First-principles data

| formula | system | theory | remark | nuclear quadrupole coupling constant C_Q of ¹⁷O [MHz] |
|---|---|---|---|---|
| amorphous phase of InGaZnO4 (270 K/ps quench) | O atom (bonded to 2 In and 1 Ga at 1.85 to 2.14 Å) (the higher in coupling of 2 such), defect-free quenched configuration #5 | r2SCAN with semicore states | such values missed their lab check; a learned potential made the glass | 5.22 |